DFT results

Pt4VS3Se7 in #8 by HSE12s => largest single-site spin moment (m_max) 1.950 μB
AgNiSO4F in P-1 by DFT (PBEsol) => largest single-site spin moment (m_max) 1.590 μB
MnS2O6F2 (manganese(II) fluorosulfate) in #147, Vac_S^{0}, supercell size: 33 atoms by r²SCAN+rVV10 (remark: doubtful: the result may have an error that comes from the set-up or the analysis) => largest single-site spin moment (m_max) 3.016 μB
CuV2O6 (copper(II) metavanadate) in #2, (110) slab, 12.8 Å thick by WC => largest single-site spin moment (m_max) 0.541 μB
VLaBaO4 in #63 by hybrid DFT (HSE06) => largest single-site spin moment (m_max) 1.585 μB
Li8TeSe3O16 in P2, neutral Li vacancy (site 5 of 5), 28-atom cell by PBEsol+SOC (remark: doubtful: the cell, or its vacuum, may be too small for this result) => largest single-site spin moment (m_max) 0.408 μB
galena (lead sulphide), Ir_Pb, 1 out of 16 by r²SCAN-L => largest single-site spin moment (m_max) 0.254 μB
ZrSnCl6 in #148, Vac_Zr^{0}, supercell size: 32 atoms by DFT (r2SCAN) => largest single-site spin moment (m_max) 0.245 μB